crystal; symmetry; theory; bulk modulus [GPa]
Ti3Mo3N4; P4mm; PET-OMat-S (machine-learned potential); 258
As1 Ga3 N1 P1; Imm2; PBEsol; 97
C1 N4 Nb5; P-6m2; MACE-MPA-0 (machine-learned potential); 360
Ga2 Mg1 Se1 Te3; P1; PBEsol; 30